Simulation summary

Calculations on K2CaPu3O12 (P-1, #2) with r2SCAN+U yield an E_hull of 61 meV per atom and a theoretical density of 6.01 g/cm^3.
Calculations on La2Pd3Zn (Fmmm, #69) with r²SCAN yield a volume-normalized absorption cross section of a small nanosphere in water (400–700 nm) of 17 μm²/μm³ and a volume-normalized absorption cross section of a small nanosphere in water (700–1350 nm) of 7.0 μm²/μm³.